Task: estimate the r2SCAN+rVV10 result for the (110) surface of CuAlTe2 in I-42d (ending in CuAlTe2 over CuAlTe2).
Answer: outer atoms move out from slab middle (Al) -0.75 Å and outer atoms move out from slab middle (Cu) -0.61 Å

Q: What does r2SCAN meta-GGA give for the (110) surface of ZnScRhO4 in Imma (ending in half a plane of Zn over 2 O)?
A: The outer atoms move out from slab middle (Zn) is -0.90 Å.

Q: What does r2SCAN+rVV10 give for the (100) surface plane of C$_{20}$H$_{26}$O$_{16}$Zn$_{2}$ in P$\bar{1}$, no. 2 (outermost layer Zn, subsurface O)?
A: The outer atoms move out from slab middle (Zn) is -0.47 Å.

Task: estimate the r2SCAN meta-GGA result for the (001) surface plane of TiCoP in Pnma, no. 62 (outermost layer Co, subsurface P).
Answer: outer atoms move out from slab middle (Co) -0.23 Å